Calculated properties

HgSn3Pb2Se6 (space group Cm), fixed Pb2Sn3HgS6 cell; HSE06; computed minimum direct energy gap 0.431 eV
Zn2HgCdTe4 (space group R3m); PBEsol; computed minimum direct energy gap 0.219 eV
Cd4SSe3 (space group P-43m); HSE06; computed minimum direct energy gap 1.621 eV
RbBaBO3 (space group C2/m); r2SCAN+D3(BJ); computed minimum direct energy gap 3.926 eV
Al4PAs2Sb (space group P-42m); DSH; computed minimum direct energy gap 1.278 eV
Cd3HgS3Se (space group R3m); HSE06; computed minimum direct energy gap 1.177 eV
palmierite-type Nb2Ba3O8, ε_biax = -2.4% in the (0001) plane; HISS; computed minimum direct energy gap 7.089 eV
Na2AgRbSeS (space group Imm2); HSE06; computed minimum direct energy gap 1.495 eV; hole effective mass (harmonic mean over directions) 0.653 m₀
AlGaPBi (space group Cc); HSE06; computed minimum direct energy gap 1.150 eV
ScYF6 (space group Fm-3m), fixed YGaF6 cell; HSE06; computed minimum direct energy gap 9.809 eV
Cu2SrTe2 (space group P-3m1); r2SCAN; computed minimum direct energy gap 1.189 eV
ordered Cd0.75Zn0.25Se (space group I-42m); HSE06; computed minimum direct energy gap 1.624 eV